First-principles data

1. SrCuBi in P4/nmm: GGA-PBEsol lowest zone-centre optic mode frequency (negative when imaginary) 37.51 1/cm
2. MgPd₅Sn in P4/mmm: PET-OMat-S (machine-learned potential) lowest zone-centre optic mode frequency (negative when imaginary) 85.24 1/cm
3. C₂H₉N₁₁O₈ in C2/c, under 1 GPa: rVV10 lowest zone-centre optic mode frequency (negative when imaginary) 23.57 1/cm
4. Nb₅Al₃C in P6₃/mcm: PET-OMAD-S (machine-learned potential) lowest zone-centre optic mode frequency (negative when imaginary) 64.87 1/cm
5. TiAgGa in P63/mmc: MACE-MPA-0 (machine-learned potential) lowest zone-centre optic mode frequency (negative when imaginary) 54.61 1/cm
6. TiCo₃Al₂ in P4/mmm: MACE-MPA-0 (machine-learned potential) lowest zone-centre optic mode frequency (negative when imaginary) 140.2 1/cm
7. naphthalene (C₁₀H₈), under 1 GPa: rVV10 lowest zone-centre optic mode frequency (negative when imaginary) 69.90 1/cm
8. TmZnIn in P6₃/mmc: MACE-MPA-0 (machine-learned potential) lowest zone-centre optic mode frequency (negative when imaginary) -84.10 1/cm
9. BaFe₂SnO₆ in P4/mmm: MACE-MPA-0 (machine-learned potential) lowest zone-centre optic mode frequency (negative when imaginary) -179.1 1/cm
10. C₁₆Cl₈N₂ in P1̄: HSE06+D3(BJ) lowest zone-centre optic mode frequency (negative when imaginary) 28.31 1/cm
11. FeIr₉Cu₂ in P4/mmm: PET-OMat-S (machine-learned potential) lowest zone-centre optic mode frequency (negative when imaginary) 49.52 1/cm
12. SrNb₂S₆ in P3̄1m: GGA-PBEsol lowest zone-centre optic mode frequency (negative when imaginary) -107.6 1/cm, photon energy at which the absorption coefficient reaches 10 μm⁻¹ 1.124 eV, reflectivity R(λ = 589 nm) 38.28 %, refractive index at 589 nm 3.417, k at 589 nm 1.624, refractive index at 193 nm 1.536
13. NbMoCo in I4mm: GGA-PBEsol lowest zone-centre optic mode frequency (negative when imaginary) 132.5 1/cm
14. Sr₆Al₂O in Fm3̄m: HSE lowest zone-centre optic mode frequency (negative when imaginary) -39.47 1/cm
15. Ni₃CuInBi in P6̄m2: PET-OMat-S (machine-learned potential) lowest zone-centre optic mode frequency (negative when imaginary) -44.30 1/cm
16. ScRhH6 in R-3m: GGA-PBEsol lowest zone-centre optic mode frequency (negative when imaginary) 43.00 1/cm